{"compound": "freestanding Hf0.5Zr0.5O2 membrane with (-111) faces and 6 cation layers, derived from the monoclinic P21/c polymorph", "system": "Hf and Zr in alternate planes, bare, doped with 1 Ce for Hf per 44 Å² cell, dopants in the middle layers", "method": "LDA on r2SCAN+rVV10 geometries", "remark": "not checked against measurements", "solution energy (taking up fluorite CeO2 and giving off monoclinic HfO2) [eV per Ce]": 0.800, "magnitude of the change on doping in the vacuum-level step [eV]": 0.08}
{"compound": "freestanding HfO2 membrane with (100) faces and 6 cation layers, derived from the polar oIII polymorph (Pca2_1)", "system": "P ∥ c, bare 1×2 surface cell (51 Å²), 1 Ce_Hf in the middle of the film", "method": "PBEsol on r2SCAN+rVV10 geometries", "remark": "not checked against measurements", "solution energy (taking up fluorite CeO2 and giving off monoclinic HfO2) [eV per Ce]": 0.626, "magnitude of the change on doping in the vacuum-level step [eV]": 0.09}